Computed values

AlMeCl2 adsorbed on α-cristobalite SiO2(101) with 4.9 single silanols per nm², coverage 0.61 per nm², intact | RPBE-D3//r2SCAN+rVV10 (remark: the same calculation in r2SCAN+rVV10 missed its lab check; counts from the monomer, though the vapour can be largely dimers) | E_slab+ads − E_slab − E_ads,free: -1.29 eV